Simulation summary

Mg2Ga2SeS4 [P-3m1, trigonal]; r2SCAN+rVV10; shear elastic modulus: 26.6 GPa; elastic modulus (E): 66.9 GPa; Poisson's ratio σ: 0.26; D_calc: 3.54 g cm⁻³; incompressibility K: 42.4 GPa; elastic anisotropy (universal index): 1.1
TlTa3O6(SeO3)2 [P-3m1, trigonal]; r²SCAN; shear elastic modulus: 26.6 GPa; elastic modulus (E): 70.1 GPa; Poisson's ratio σ: 0.32; D_calc: 6.71 g cm⁻³; incompressibility K: 45.2 GPa; elastic anisotropy (universal index): 9.4